DFT results

When gaseous [MgF2]2 (name: magnesium difluoride dimer) is calculated with ωB97M-V//ωB97X-D3(BJ), the Mg 3s share of the extra electron's orbital in the rearranged anion is 69 %, the F 2p share of the extra electron's orbital in the rearranged anion is 5 %, the share of the extra electron's orbital in the rearranged anion that lies outside the free atoms' occupied shells is 23 % and the root-mean-square radius of the extra electron's orbital in the rearranged anion is 2.1 Å.